DFT results

HfSiO4 [#141], pair made of aluminum at the silicon position and titanium at the hafnium position, charge +2, spin 3/2, about C1 symmetry, nucleus: Si with 4 O at 1.60 to 1.66 Å, 3.52 Å from the atom with the most spin
functional: DD-PBE0 on HSE06 geometries
local spin population from Voronoi analysis: -0.010 electrons

alpha-Al2O3, interstitial cobalt, charge +1, spin 1, about S6 symmetry, nucleus: Al with 6 O at 1.84 to 1.97 Å, 3.68 Å from the atom with the most spin, mean of 6 alike
functional: r²SCAN on HSE06 geometries
local spin population from Voronoi analysis: 0.002 electrons

β-Si3N4 [P63/m], Ir on Si's site, charge 0, spin 1/2, about Cs symmetry, nucleus: Si with 4 N at 1.71 to 1.76 Å, 2.97 Å from the atom with the most spin, mean of 2 alike
functional: DD-PBE0 on HSE06 geometries
local spin population from Voronoi analysis: 0.005 electrons

hexagonal La2O3, pair made of fluorine at the oxygen position and a lanthanum vacancy defect, charge -3, spin 1/2, on the O site with 4 La at a mean 2.39 Å, about Cs symmetry, nucleus: La with 7 O at 2.33 to 2.70 Å, 3.87 Å from the atom with the most spin, mean of 2 alike
functional: DD-PBE0 on HSE06 geometries
local spin population from Voronoi analysis: 0.005 electrons

rutile TiO2 [P42/mnm], Ta on Ti's site, charge 0, spin 1/2, about C2v symmetry, nucleus: Ta with 6 O at 1.96 to 1.99 Å, part of the defect, 8.86 Å from the atom with the most spin
functional: hybrid DFT (HSE06)
remark: the defect's images may have set the spin's place
local spin population from Voronoi analysis: 0.001 electrons
d contribution to the site's PAW-sphere spin magnetisation: 0.001 electrons

monoclinic HfO2 [#14], pair made of tantalum at the hafnium position and zirconium at the hafnium position, charge -1, spin 1, about C1 symmetry, nucleus: Hf with 7 O at 2.06 to 2.24 Å, 4.04 Å from the atom with the most spin
functional: r²SCAN on HSE06 geometries
local spin population from Voronoi analysis: 0.012 electrons

wurtzite AlN [P63mc], Mo on Al's site, charge -1, spin 2, about C1 symmetry, nucleus: Al with 4 N at 1.86 to 1.91 Å, 3.13 Å from the atom with the most spin
functional: DD-PBE0 on HSE06 geometries
local spin population from Voronoi analysis: 0.022 electrons

4H-SiC, pair made of beryllium at the silicon position and interstitial oxygen, 4H polytype, charge -1, spin 1/2, on the quasi-cubic site of Si, about Cs symmetry, nucleus: C with 3 Si at 1.85 to 1.87 Å and 1 Be at 1.92 Å, 3.06 Å from the atom with the most spin
functional: r²SCAN on HSE06 geometries
local spin population from Voronoi analysis: 0.031 electrons

GaAs, pair made of oxygen at the arsenic position and silicon at the gallium position, charge -1, spin 1/2, about Cs symmetry, nucleus: Ga with 3 As at 2.53 to 2.69 Å and 1 Ga at 2.84 Å, with the most spin, mean of 2 alike
functional: hybrid DFT (HSE06)
remark: this charge is never the stable one
local spin population from Voronoi analysis: 0.191 electrons
s-orbital spin population in the atom's PAW sphere: 0.159 electrons
Np↑ − Np↓ in the atom's PAW sphere: 0.031 electrons

GaP, pair made of silicon at the gallium position and silicon at the gallium position, charge +1, spin 1/2, about C2v symmetry, nucleus: P with 4 Ga at 2.34 to 2.36 Å, 5.9 Å from the atom with the most spin, mean of 2 alike
functional: PBEsol on HSE06 geometries
local spin population from Voronoi analysis: 0.022 electrons

tetragonal SrTiO3, cobalt at the titanium position, charge -2, spin 3/2, about Ci symmetry, nucleus: Ti with 6 O at 1.81 to 2.05 Å, 3.86 Å from the atom with the most spin, mean of 4 alike
functional: DD-PBE0 on HSE06 geometries
remark: some of the distortion may be the host's own
local spin population from Voronoi analysis: 0.009 electrons

Si, pair made of a substitutional platinum impurity and a substitutional zinc impurity, charge -1, spin 1/2, about Cs symmetry, nucleus: Si with 1 Pt at 2.34 Å and 3 Si at 2.35 to 2.36 Å, 2.34 Å from the atom with the most spin
functional: DD-PBE0 on HSE06 geometries
remark: sensitive to the k-mesh
local spin population from Voronoi analysis: 0.171 electrons

monoclinic ZrO2 [#14], osmium at the zirconium position, charge 0, spin 1, about C1 symmetry, nucleus: Zr with 7 O at 2.05 to 2.26 Å, 3.19 Å from the atom with the most spin
functional: DD-PBE0 on HSE06 geometries
local spin population from Voronoi analysis: 0.002 electrons

HfZrO4 [Pc], La on Zr's site next to Ta on Hf's site, polar orthorhombic phase, Hf and Zr in alternate (001) planes, charge +1, spin 1/2, about C1 symmetry, nucleus: Hf with 7 O at 2.01 to 2.33 Å, 2.08 Å from the atom with the most spin
functional: DD-PBE0 on HSE06 geometries
remark: a lower, rearranged state exists
local spin population from Voronoi analysis: -0.011 electrons

cassiterite (SnO2), bismuth at the tin position, charge 0, spin 1/2, about D2h symmetry, nucleus: Sn with 6 O at 2.04 to 2.08 Å, 3.78 Å from the atom with the most spin, mean of 4 alike
functional: r²SCAN on HSE06 geometries
local spin population from Voronoi analysis: 0.004 electrons

zinc-blende SiGe, pair made of boron at the germanium position and interstitial fluorine, an ordered alloy, charge -1, spin 1/2, about Cs symmetry, nucleus: Si with 4 Ge at 2.38 to 2.40 Å, 5.54 Å from the atom with the most spin, mean of 2 alike
functional: hybrid DFT (HSE06)
remark: this charge is never the stable one; probably depends on the cell's size
local spin population from Voronoi analysis: 0.021 electrons
s-orbital spin population in the atom's PAW sphere: 0.003 electrons
Np↑ − Np↓ in the atom's PAW sphere: 0.007 electrons